Within DFT (r2SCAN), neutral interstitial Cu in PbCuK2N6O12 [Fmmm] (calculated in a cell of 44 atoms) is found to have a net magnetic moment of the simulation cell (spin only) of 1 μB.

Within MVS, a neutral missing Sn atom in SnCd3Te4 [I-42m] (calculated in a cell of 32 atoms) (remark: doubtful: the moment doesn't fit the electron count, so bands are partly filled on this k-mesh) is found to have a net magnetic moment of the simulation cell (spin only) of 0.535 μB and a maximum local spin moment of 0.061 μB.

Within DFT-PBEsol, P substituting for O in Sr2Bi2O2S3 [C2/m] (1 in 6) is found to have a net magnetic moment of the simulation cell (spin only) of 1 μB and a maximum local spin moment of 0.462 μB.

Within PBEsol+U, an In dopant on a Si site in MnCu2SiS4 [I-42m] (substitution level 1/5) is found to have a net magnetic moment of the simulation cell (spin only) of 24 μB and a maximum local spin moment of 4.524 μB.

Within HSE12s, Cu substituting for Cd (site 2 of 3) in MgCd7O8 [P3m1] (1 in 21) (remark: doubtful) is found to have a net magnetic moment of the simulation cell (spin only) of 1 μB.

A Mo dopant on a Ga site in rhombohedral perovskite GaLaO3 (substitution level 1/8) was studied in vdW-DF2, where its net magnetic moment of the simulation cell (spin only) equals 3 μB and its maximum local spin moment equals 2.098 μB.

A Pb dopant on a Sc site in ZnSc2O4 spinel (substitution level 1/8) was studied in DFT (r2SCAN) (remark: doubtful), where its net magnetic moment of the simulation cell (spin only) equals 0.250 μB and its maximum local spin moment equals 0.051 μB.

B substituting for C (site 2 of 2) in BaCaC2O6 [P21/m] (1 in 8) was studied in r²SCAN+D3(BJ)-ATM, where its net magnetic moment of the simulation cell (spin only) equals 1 μB and its maximum local spin moment equals 0.397 μB.

Neutral interstitial N in GaIn3N4 [P-4m2] (calculated in a cell of 32 atoms) was studied in AM05, where its net magnetic moment of the simulation cell (spin only) equals 1.095 μB and its maximum local spin moment equals 0.442 μB.

A vanadium dopant on a Ge site in GeCu2O4 [C2/c] (substitution level 1/4) was studied in r²SCAN+rVV10 (remark: doubtful), where its net magnetic moment of the simulation cell (spin only) equals 0.000 μB and its maximum local spin moment equals 0.633 μB.

Within DFT-PBEsol, a Mo dopant on an Ag site in wurtzite-stannite SnHgAg2Se4 (substitution level 1/8) is found to have a net magnetic moment of the simulation cell (spin only) of 1 μB and a maximum local spin moment of 0.518 μB.

Within DFT (r2SCAN), a Cl dopant on an O site in Al2ScCNO [R-3m] (substitution level 1/8) (remark: doubtful) is found to have a net magnetic moment of the simulation cell (spin only) of 0.000 μB and a maximum local spin moment of 0.000 μB.

A Co dopant on an Au site in AgAu2Pd9 [P4/mmm] (substitution level 1/4) was studied in DFT-PBEsol (remark: doubtful), where its net magnetic moment of the simulation cell (spin only) equals 4.036 μB.

A Cl dopant on an O site in Ba6Ge2O [P2_1/c] (substitution level 1/4) was studied in GAM (remark: doubtful), where its net magnetic moment of the simulation cell (spin only) equals 0.308 μB and its maximum local spin moment equals 0.008 μB.

Within DFT (r2SCAN), Ti substituting for Ta in KLa2TaO6 [R3] (1 in 4) is found to have a net magnetic moment of the simulation cell (spin only) of 1 μB and a maximum local spin moment of 0.290 μB.

Within r²SCAN+D3(BJ), a neutral P-on-Ga antisite (site 4 of 6) in Ga6InP3As4 [R3m] (calculated in a cell of 42 atoms) is found to have a net magnetic moment of the simulation cell (spin only) of 0.000 μB and a maximum local spin moment of 0.000 μB.